Calculated properties

Calculations on O8 Pa2 Te1 [C2/m, monoclinic] with r2SCAN yield an elastic stiffness C46 of 27.5 GPa.
Calculations on Sr2GaZrS5 [Cmc21] with r2SCAN yield a cell volume per atom of 23 A^3/atom.
With r²SCAN+U shifted to the HSE06 gap, we obtain for Ni1 O6 Te1 Tl1 [P4_2nm, tetragonal] a n(E ⊥ c) at 589 nm of 1.48 and a nc(589 nm) of 2.17.
With r2SCAN, we obtain for Sc9HfAl2 [P4/mmm] a density of states at the Fermi level of 0.92 per eV per atom.